Mg2ZnN2 [No. 139] by BEEF-vdW => V/N 17 Å3/atom
BeMnVO7 [No. 4] by GGA-PBE => V/N 18 Å3/atom